With r2SCAN, we obtain for C bound to the Zr vacancy in ZrSi2 [#63] (remark: not checked against measurements) a common logarithm of the vacancy content per matrix atom that puts half of the C in C–vacancy complexes at 100 °C of -17.3, a common logarithm of the vacancy content per matrix atom that puts half of the C in C–vacancy complexes at 400 °C of -9.9 and a common logarithm of the vacancy content per matrix atom that puts half of the C in C–vacancy complexes at 800 °C of -6.5.